crystal & symmetry & case & functional & remark & result \\
\hline
gaseous Mg(OEt) & - & name: ethoxomagnesium & G0W0@ωB97X-D3(BJ)//ωB97X-D3(BJ) & not checked against measurements & vertical ionization energy from occupied level 7 (counted from the HOMO, degenerate levels as one) 15.2 eV; vertical ionization energy from occupied level 8 (counted from the HOMO, degenerate levels as one) 15.5 eV; vertical ionization energy from occupied level 9 (counted from the HOMO, degenerate levels as one) 19.6 eV; vertical ionization energy from occupied level 10 (counted from the HOMO, degenerate levels as one) 23.3 eV; vertical ionization energy from occupied level 11 (counted from the HOMO, degenerate levels as one) 29.1 eV \\
lone W atom adsorbed on Ag(111) with both in-plane lattice constants expanded by 3% & - & - & RPBE & the same calculation in r2SCAN+rVV10 missed its lab check on metal adatoms & adsorption energy relative to the free atom (negative = bound) -1.915 eV \\
sapphire (Al$_{2}$O$_{3}$) & - & defect pair of substitutional nitrogen on the oxygen site and substitutional silicon on the aluminum site, in its lowest form at each charge & DD-r2SCAN & the supercell may bias an open shell's anisotropy; not checked against measurements & lowest eigenvalue of the elastic dipole tensor in charge state +1, with the Fermi level at the VBM (positive for lattice expansion) -5.3 eV; median eigenvalue of P$_{ij}$ for q = +1 and E$_{F}$ = E$_{v}$ (positive = lattice expansion) -2.3 eV; most positive principal value of the elastic dipole tensor for charge state +1, Fermi level pinned at the VBM (positive for an expansive defect) 5.4 eV \\
a shorted capacitor of polar (Pca21) Hf0.5Zr0.5O2 (111) between Ru(0001) electrodes & - & 6 cation planes thick, ordered alloy, hcp Ru strained to fit the film, abrupt single-domain model, polarization counted from cubic fluorite, with Sr in place of all the outermost cations and 1 O removed for each outermost cation at its top interface, polarized toward the top interface & TASK on r2SCAN+rVV10 geometries & not checked against measurements; rough, as the potential in the film isn't linear & out-of-plane electric field E$_{film}$ (negative if opposed to the polarization P) 7.2 MV/cm \\
CHF$_{3}$ on the fluorinated rutile SnO$_{2}$(110) surface carrying 4.7 terminal and 4.7 bridging F atoms per nm² & - & coverage 0.78 per nm², intact & RPBE-D3//r2SCAN+rVV10 & not checked against measurements; depends on the slab's thickness & electronic adsorption energy ΔE$_{ads}$, exothermic negative -0.18 eV \\
Si & Fd-3m & interstitial F at the 90° Shockley partial, Burgers vector 1/6⟨112⟩, line along ⟨110⟩, glide plane (111), core structure: glide set, with the single-period reconstruction, one defect per 15.4 Å of line & r2SCAN & - & shortest interatomic distance to F at the core in charge state +1 1.79 Å; Löwdin Q(F), core site, charge state +1 -0.41 e; lowest-energy site to core center distance (q = +1) 1.2 Å; excess Voronoi volume, in the undecorated dislocation core, of the lowest-energy site for defect charge +1 1.1 % \\
addition channel of the gas-phase WOF$_{4}$ + Si$_{2}$H$_{6}$ reaction leading to W(SiH$_{3}$O)(SiH$_{3}$)F$_{4}$ & - & - & transition-state theory with Eckart tunneling on PBE0-D3(BJ)//ωB97X-D3(BJ) (ωB97X-V for some structures) & not checked against measurements; may be far slower at low pressure & log₁₀[k$_{∞}$(100 °C)/(cm³ molec⁻¹ s⁻¹)] -36.4; log₁₀[k$_{∞}$(200 °C)/(cm³ molec⁻¹ s⁻¹)] -31.7; log₁₀[k$_{∞}$(300 °C)/(cm³ molec⁻¹ s⁻¹)] -28.6; log₁₀[k$_{∞}$(400 °C)/(cm³ molec⁻¹ s⁻¹)] -26.4 \\
β-Si3N4(0001) with 6.0 F and 6.0 NH per nm² & - & etch step (*N)2(*NH)SiF + HF(g) + HF(g) → (*N)(*NH)SiF2 + *NH + HF(g) (HF breaking the Si-N back bond (to *N), with a second HF as the proton's relay), 1.50 nm² cell & r2SCAN+rVV10 & the product has a lower form & zero-point contribution to ΔE$_{rxn}$ from separated reactants to separated products 0.12 eV \\